Within r2SCAN+rVV10, a shorted ferroelectric capacitor whose IrO₂(110) electrodes meet the P4mm BaTiO₃(001) film with their O planes (11 cation planes thick, ending in BaO, rutile IrO2 strained to fit the film, single domain, polarity named as it started, at the interface that the polarization points away from) (remark: not checked against measurements; the film didn't stay uniform, so its phase and any polarization are only the starting ones; an interface reacted) is found to have an areal density of contacts between oxygen in the film and iridium in the electrode of 3.8 per nm², a closest O(film)···Ir(electrode) contact of 1.92 Å, an average O(film)–Ir(electrode) contact distance of 1.95 Å, an areal density of contacts between barium in the film and oxygen in the electrode of 11.4 per nm², a closest Ba(film)···O(electrode) contact of 2.52 Å and an average Ba(film)–O(electrode) contact distance of 2.81 Å.